First-principles data

## product complex of the gas-phase ligand exchange Cu(dmap)2 + Al(CH3)3 → Cu(dmap)(CH3) + Al(dmap)(CH3)2, doublet; dmap: 1-dimethylamino-2-propoxide
PW6B95-D3(BJ)//ωB97X-D3(BJ) results
remark: not checked against measurements
ΔH_298 with respect to the isolated reactants: -234.6 kJ/mol

## reactant complex of the gas-phase protolysis Pt(CH3)(NH2)2Cp + NH3 → Pt(NH2)3Cp + CH4, singlet state
r2SCAN-D4//ωB97X-D3(BJ) results
remark: not checked against measurements
ΔH_298 with respect to the isolated reactants: -48.3 kJ/mol

## product complex of the gas-phase ligand exchange Pt(CH3)2(cod) + Al(N(CH3)2)3 → Pt(N(CH3)2)(CH3)(cod) + Al(N(CH3)2)2(CH3), singlet; cod: 1,5-cyclooctadiene
r2SCAN-D4//ωB97X-D3(BJ) results
remark: not checked against measurements
ΔH_298 with respect to the isolated reactants: -41.6 kJ/mol

## intermediate of the gas-phase ligand exchange Co(acac)2 + SiCl4 → Co(acac)Cl + SiCl3OC(CH3)(CHC(CH3)(O)), quartet, with both the old and the new bonds; acac: acetylacetonate
PBE0-D3(BJ)//ωB97X-D3(BJ) results
remark: not checked against measurements
ΔH_298 with respect to the isolated reactants: 10.1 kJ/mol

## intermediate formed when CrO2Cl2 undergoes gas-phase ligand exchange with AlH(CH3)2 to yield CrH(O)2Cl and Al(CH3)2Cl, singlet state, old and new bonds both present
ωB97M-V//ωB97X-D3(BJ) results
remark: not checked against measurements
ΔH_298 with respect to the isolated reactants: -105.1 kJ/mol

## product-side complex on the gas-phase silylation pathway from Zn(C2H5)2 + Si2Cl6 to Zn(SiCl3)(C2H5) + SiCl3CH2CH3, singlet state
ωB97M-V//ωB97X-D3(BJ) results
remark: not checked against measurements
ΔH_298 with respect to the isolated reactants: -113.5 kJ/mol

## reactant complex of the gas-phase reaction MoH2Cp2 + Si(OOH)(OSiH3)3 → MoH(OOSi(OSiH3)3)Cp2 + H2, singlet; second reactant: a molecular model of a hydroperoxide; surface modeled: silica
r2SCAN-D4//ωB97X-D3(BJ) results
remark: not checked against measurements
ΔH_298 with respect to the isolated reactants: -54.2 kJ/mol

## the reactant complex of the gas-phase protolysis BCl3 + CH3C(O)OH → BCl2OC(CH3)(O) + HCl, singlet
PW6B95-D3(BJ)//ωB97X-D3(BJ) results
remark: not checked against measurements
ΔH_298 with respect to the isolated reactants: -51.3 kJ/mol

## pre-reaction complex of the gas-phase ligand exchange GaHF2 + BH3 → GaH2F + BH2F, singlet state
PBE0-D3(BJ)//ωB97X-D3(BJ) results
remark: not checked against measurements
ΔH_298 with respect to the isolated reactants: -117.4 kJ/mol

## pre-reaction complex of the gas-phase oxidative addition IrH(PF3)3 + NH3 → IrH2(NH2)(PF3)3, singlet state
PW6B95-D3(BJ)//ωB97X-D3(BJ) results
remark: not checked against measurements; strong spin-orbit coupling is left out
ΔH_298 with respect to the isolated reactants: -94.9 kJ/mol

## intermediate formed when HfH(CH3O)3 undergoes gas-phase ligand exchange with BH3 to yield HfH2(CH3O)2 and BH2OCH3, singlet state, old and new bonds both present
PBE0-D3(BJ)//ωB97X-D3(BJ) results
remark: not checked against measurements
ΔH_298 with respect to the isolated reactants: -133.7 kJ/mol

## the product complex of the gas-phase protolysis NbHF4 + H2 → NbH2F3 + HF, singlet
ωB97M-V//ωB97X-D3(BJ) results
remark: not checked against measurements
ΔH_298 with respect to the isolated reactants: 127.3 kJ/mol

## reactant complex of the gas-phase protolysis NbH3Cp2 + HCl → NbH2Cp2Cl + H2, singlet state
ωB97M-V//ωB97X-D3(BJ) results
remark: not checked against measurements
ΔH_298 with respect to the isolated reactants: -27.0 kJ/mol

## initial complex formed between Hf(NH2)I3 and NH3 in the gas phase before protolytic cleavage to Hf(NH2)2I2 and HI, singlet state
ωB97M-V//ωB97X-D3(BJ) results
remark: not checked against measurements
ΔH_298 with respect to the isolated reactants: -93.9 kJ/mol

## product complex of the gas-phase ligand exchange Ru(Me-amd)2(CO)2 + AlCl3 → Ru(Me-amd)Cl(CO)2 + Al(Me-amd)Cl2, singlet; Me-amd: N,N'-dimethylacetamidinate
PBE0-D3(BJ)//ωB97X-D3(BJ) results
remark: not checked against measurements
ΔH_298 with respect to the isolated reactants: -198.6 kJ/mol

## intermediate of the gas-phase reaction Mo(N(CH3)2)4 + cyclo[OSiH2OSiH2] → Mo(OSiH2OSiH2N(CH3)2)(N(CH3)2)3, singlet, with both the old and the new bonds; second reactant: a molecular model of a siloxane ring of two Si; surface modeled: silica
PBE0-D3(BJ)//ωB97X-D3(BJ) (ωB97X-V for some structures) results
remark: not checked against measurements
ΔH_298 with respect to the isolated reactants: -77.2 kJ/mol

## intermediate formed when RhF6 undergoes gas-phase ligand exchange with Zn(C2H5)2 to yield Rh(C2H5)F5 and Zn(C2H5)F, quartet, whose only reacting bonds are the old Zn-C and the new Zn-F
r2SCAN-D4//ωB97X-D3(BJ) results
remark: not checked against measurements
ΔH_298 with respect to the isolated reactants: -260.8 kJ/mol

## an intermediate of the gas-phase oxidative addition W(CO)5 + PH3 → WH(PH2)(CO)5, singlet, with both the old and the new bonds
PW6B95-D3(BJ)//ωB97X-D3(BJ) results
remark: not checked against measurements
ΔH_298 with respect to the isolated reactants: -72.9 kJ/mol

## initial complex formed between MoF5 and H2O2 in the gas phase before protolytic cleavage to Mo(OOH)F4 and HF, spin doublet
PBE0-D3(BJ)//ωB97X-D3(BJ) results
remark: not checked against measurements
ΔH_298 with respect to the isolated reactants: -74.0 kJ/mol

## reactant complex of the gas-phase abstraction Rh(EtCp)(CO)2 + O → Rh(cyclo[C(CHCH3)CHCHCHCH])(CO)2 + OH, multiplicity = 3
PW6B95-D3(BJ)//ωB97X-D3(BJ) results
remark: not checked against measurements
ΔH_298 with respect to the isolated reactants: -65.0 kJ/mol

## pre-reaction complex of the gas-phase ligand exchange WH2(O)Cl2 + AlH3 → WH3(O)Cl + AlH2Cl, singlet state
ωB97M-V//ωB97X-D3(BJ) results
remark: not checked against measurements
ΔH_298 with respect to the isolated reactants: -128.2 kJ/mol

## intermediate of the gas-phase ligand exchange Ga(CH3)3 + Al(N(CH3)2)3 → Ga(N(CH3)2)(CH3)2 + Al(N(CH3)2)2(CH3), singlet state, old and new bonds both present
PW6B95-D3(BJ)//ωB97X-D3(BJ) results
remark: not checked against measurements
ΔH_298 with respect to the isolated reactants: -105.8 kJ/mol

## pre-reaction complex of the gas-phase ligand exchange Nb(C2H5)F4 + Zn(C2H5)2 → Nb(C2H5)2F3 + Zn(C2H5)F, singlet state
PBE0-D3(BJ)//ωB97X-D3(BJ) results
remark: not checked against measurements
ΔH_298 with respect to the isolated reactants: -13.6 kJ/mol

## reactant complex of the gas-phase ligand exchange SiH(CH3)2(N(CH3)2) + Al(CH3)3 → Si(CH3)3(N(CH3)2) + AlH(CH3)2, singlet state
PW6B95-D3(BJ)//ωB97X-D3(BJ) results
remark: not checked against measurements
ΔH_298 with respect to the isolated reactants: -98.8 kJ/mol